Computed values

Q: What does vdW-DF3-opt1 give for a (101)-oriented surface of LaY2Sc2 (No. 127) (11.5 Å film)?
A: The density of states within about 0.2 eV of the Fermi level is 1.756 states/eV per atom.

Task: estimate the rVV10 result for a neutral vacancy on the S sublattice (site 1 of 4) in TiSnS4 (No. 164) (36-atom cell, from the pure elements).
Answer: defect formation energy 1.74 eV

Q: What does hybrid DFT (HSE06) give for CaNi2Cu4 (No. 139) (remark: doubtful: it includes the strain energy of another functional's geometry)?
A: The energy of formation is 0.02 eV/atom.

Task: estimate the PBEsol+SOC result for La substituting for Ba in BaPdNiO4 (Imma) (1 in 4) (remark: doubtful: the moment doesn't fit the electron count, so bands are partly filled on this k-mesh).
Answer: net spin moment of the cell 8.54 μB, largest spin moment on one atom 1.445 μB and largest orbital moment on one atom, in size 0.136 μB

Task: estimate the DFT (r2SCAN) result for Tl5In3Te4 (P3m1).
Answer: volume 34.6 Å³/atom

Task: estimate the DFT-PBEsol result for the (11-20) surface of MgB (R-3m) (9.4 Å film) (remark: doubtful).
Answer: density of states within about 0.2 eV of the Fermi level 0.338 states/eV per atom

Task: estimate the PET-OMat-S+D3(BJ) (machine-learned potential) result for CoSbP (P21/c).
Answer: elastic Debye temperature 439.0 K

Q: What does PET-OMat-S (machine-learned potential) give for a neutral vacancy on the Pt sublattice (site 1 of 4) in Pt4S5Te3 (No. 6) (24-atom cell, from the pure elements) (remark: doubtful: it includes the strain energy of another functional's geometry)?
A: The defect formation energy is 2.49 eV.

Task: estimate the DFT-PBEsol result for the (11-20) surface of NiSnSb2 (P3m1) (8.2 Å film).
Answer: surface energy 0.03 J/m2

Q: What does PET-OMat-S+D3(BJ) (machine-learned potential) give for a Bi substitutional on Se (site 3 of 3) in In4Se3S (No. 186) (1 in 18)?
A: The substitution energy is 2.03 eV.

Task: estimate the r²SCAN+D4 result for a neutral vacancy on the K sublattice in K2MgCl2I2 (No. 139) (35-atom cell, from the pure elements).
Answer: defect formation energy 4.84 eV

Task: estimate the DFT (r2SCAN) result for Co3Ga2 (No. 123) (remark: doubtful; without LO-TO splitting).
Answer: top optical phonon 258 cm-1

Q: What does DFT (r2SCAN) give for Ti4AgAu5 (No. 65) (remark: doubtful: the cells may be in different spin or electronic states, so their differences needn't come from the stated change)?
A: The density is 12.56 g/cm³, the mean distance to the nearest neighbour is 2.768 Å, the lattice constant a is 4.803 Å, the lattice constant b is 14.72 Å, the lattice constant c is 4.803 Å and the mean distance from Au to its 10 nearest neighbours is 2.839 Å.

Q: What does DFT-PBEsol give for Ca6AlFeO2 (No. 225)?
A: The density of states within about 0.4 eV of the Fermi level is 0.884 states/eV per atom, the spin polarisation near the Fermi level is -55.79 %, the largest spin moment on one atom is 2.609 μB and the energy of mixing from Ca3AlO and Ca3FeO in the Pm-3m structure is 10.83 meV/atom.

Q: What does DFT (r2SCAN) give for a Zn substitutional on Cu in infinite-layer CaCuO2 (1 in 8)?
A: The density of states within about 0.4 eV of the Fermi level is 0.160 states/eV per atom.

Q: What does DFT (r2SCAN) give for Sc3Ru3ZnGa8 (Pm-3m) (far pair)?
A: The density of states within about 0.4 eV of the Fermi level is 0.381 states/eV per atom.

Q: What does DFT-PBEsol give for the (010) surface of K2VCl3F (Immm) (9.8 Å film) (remark: not the ground state)?
A: The net moment is 0.43 μB/atom.

Task: estimate the PET-OMat-S (machine-learned potential) result for a neutral vacancy on the S sublattice (next to 1 Pt and 2 Sn) in a sheet of Sn2PtS6 (27-atom cell, from the pure elements).
Answer: defect formation energy 1.71 eV

Q: What does DFT-PBEsol give for a (010)-oriented surface of CrCo5 (No. 38) (4.9 Å film)?
A: The surface energy is 3.21 J/m2.

Q: What does DFT (r2SCAN) give for a (010)-oriented surface of CoPt2Ni3 (No. 8) (5.3 Å film) (remark: doubtful: the cells may differ in a second way, such as a distortion that only some of them made, so their differences needn't come from the stated change)?
A: The work function is 4.80 eV.

Q: What does rev-vdW-DF2 give for Ta2RuCo2Ni3 (Amm2)?
A: The net moment is 0.14 μB/atom.

Task: estimate the hybrid DFT (HSE06) result for a (110)-oriented surface of Pd4CuIn (No. 12) (10.4 Å film).
Answer: density of states within about 0.2 eV of the Fermi level 0.291 states/eV per atom

Task: estimate the DFT (LDA) result for a (100) surface slab of InGaN2 (about 8 Å thick ({11-20} on the underlying hexagonal axes), with Al for the outermost In).
Answer: ionization energy 5.84 eV

Q: What does DFT-PBEsol give for a (10-11)-oriented surface of AlB2-type YSi2 (13.1 Å film)?
A: The density of states within about 0.2 eV of the Fermi level is 0.513 states/eV per atom.

Task: estimate the DFT (r2SCAN) result for a (11-20)-oriented surface of Mn2Rh3Ge (No. 164) (8.5 Å film).
Answer: density of states within about 0.2 eV of the Fermi level 0.494 states/eV per atom, spin polarisation near the Fermi level 14.07 % and largest spin moment on one atom 4.258 μB

Q: What does DFT (LDA) give for a (100)-oriented surface of LaNiGe3 (No. 107) (8.7 Å film) (remark: doubtful)?
A: The density of states within about 0.2 eV of the Fermi level is 0.290 states/eV per atom.

Q: What does DFT (r2SCAN) give for a neutral native P interstitial in In2GaP3 (No. 4) (24-atom cell, from the pure elements)?
A: The defect formation energy is 3.28 eV.

Task: estimate the EAM (force field) result for Pd5Ag7 (No. 12).
Answer: lowest optical phonon at the zone centre (negative if imaginary) 48.90 cm⁻¹

Task: estimate the DD-RSH-CAM result for ScMnF5 (C2/c).
Answer: computed widest gap near the Fermi level 9.854 eV, computed gap between filled and empty levels 9.854 eV and largest spin moment on one atom 4.483 μB

Task: estimate the DFT-PBEsol result for a Cr substitutional on Mo (next to 2 Mo and 6 V) in V3Mo4 (No. 148) (1 in 16).
Answer: substitution energy 0.27 eV

Q: What does DFT-PBEsol give for VCr (No. 65)?
A: The density of states within about 0.2 eV of the Fermi level is 0.902 states/eV per atom and the mean Fermi velocity is 4.640 10⁵ m/s.

Task: estimate the BLYP result for a (10-10) surface slab of Mg3Y3Ir2Au (about 13 Å thick (on the ordered crystal's own axes)).
Answer: work function 2.00 eV